Formula, Space group, Theory, Result
orthorhombic Zr3Ir2CuZnAl2, Amm2, DFT-r2SCAN, interband ε2 (0.5 eV) 46; interband ε2 (0.75 eV) 26; interband ε2 (1 eV) 35; interband ε2 (1.25 eV) 40; interband ε2 (1.5 eV) 37; interband ε2 (2 eV) 24
tetragonal YMg, P4/nmm, DFT-r2SCAN, net moment 0.0 μB/atom
orthorhombic Sr2CaWO6, Pmmn, DFT-r2SCAN, hole mass (along a) 1.3 m_e; hole mass (along c) 2.2 m_e; hole mass (along b) 8.1 m_e
triclinic C15H11ClLiN3O4, P-1, r²SCAN+rVV10 shifted to the HSE06 gap, refractive index at long wavelengths 1.84; electronic permittivity 3.37; refractive index at 589 nm 1.91; birefringence at long wavelengths 0.484; birefringence at 589 nm 0.582; Abbe number 14
C36 HfFe2, P63/mmc, DFT-r2SCAN, volume 15 Å³/atom
Rb3TaCl2F6, C2/m, DFT-r2SCAN, energy above hull 57 meV/atom; cohesive energy 4.54 eV/atom; density 3.36 g/cm³; formation energy with spin-orbit coupling -3.032 eV/atom
tetragonal SrAu3Ga, I4mm, DFT-r2SCAN, volume 22 Å³/atom
tetragonal Sr4Zn3In, I4/mmm, DFT-r2SCAN, plasma frequency 3.84 eV; rms Fermi velocity 5.59 ×10⁵ m/s; resistivity times mean free path 20.1 ×10⁻¹⁶ Ω m²; lowest plasma frequency 3.83 eV; highest plasma frequency 3.84 eV; resistivity times mean free path along best axis 19.5 ×10⁻¹⁶ Ω m²